DFT-PBE run on RuNi (space group R-3m), +1.6% biaxial strain parallel to (0001) finished: volume = 12.8 Å^3/atom